compound & system & method & remark & q for all E$_{F}$ within the Si band gap [e] \\
\hline
Si-site B complexed with H in the vicinity of the Si(001)–SiO$_{2}$ interface & 3.7 Å into the Si from interface 1 & HISS & one site in one model; shallow levels aren't counted & 0.00 \\